At the r²SCAN+rVV10 level, a neutral Cd atom on Ga's site in H-terminated GaP(001)-(2×2) (1 H atom per dimer, A<sub>cell</sub> = 1.18 nm²) shows a mean length of the Cd atom's bonds to the host (in the second atomic layer) of 2.58 Å, a mean length of the Cd atom's bonds to the host (in the fourth atomic layer) of 2.54 Å, a mean length of the Cd atom's bonds to the host (in the sixth atomic layer) of 2.50 Å, a mean length of the Cd atom's bonds to the host (in the eighth atomic layer) of 2.50 Å and a mean length of the Cd atom's bonds to the host (in the tenth atomic layer) of 2.49 Å.